DFT-r2SCAN predicts that a Ga atom (bonded to 4 O; 3.68 Å from the defect) at an O vacancy holding one H (charge +1; as H on metal; the missing O was bonded to 2 In, 1 Ga and 1 Zn; nearest metals Ga at 1.6 Å, Zn at 2.0 Å, In at 2.2 Å, In at 2.6 Å and Zn at 3.3 Å) in melt-quenched amorphous InGaZnO4 (quench rate 3 K/ps) (remark: not checked against measurements; a learned potential made the glass; without the cell's charged background, about 0.2 eV higher per unit of positive charge; with the core hole its sign may differ) has a Ga 1s BE shift (initial state only) vs. mean Ga BE of the defect-free film of 0.09 eV and a ΔE_B(Ga 1s, initial state) with respect to the same site in the defect-free cell of 0.09 eV.

DFT-r2SCAN gives a Ga atom (neighbours O at 1.87, 1.91, 1.91 and 2.01 Å; H at 1.72 Å; nearest metal Ga at 2.86 Å; 1.72 Å from the defect) at an O vacancy holding one H (charge -1; as H on metal; the missing O was bonded to 3 Ga; nearest metals Ga at 1.8 Å, Ga at 1.9 Å, Ga at 2.4 Å, Ga at 3.3 Å and Ga at 3.6 Å) in glassy Ga2O3 (remark: not checked against measurements; a learned potential made the glass; metals trap two of the electrons, and in HSE06 such forms are almost never as stable as charge +1; without the cell's charged background, about 0.2 eV higher per unit of positive charge; with the core hole its sign may differ) a Ga 1s BE shift (initial state only) vs. mean Ga BE of the defect-free film of 0.60 eV and a ΔE_B(Ga 1s, initial state) with respect to the same site in the defect-free cell of 0.74 eV.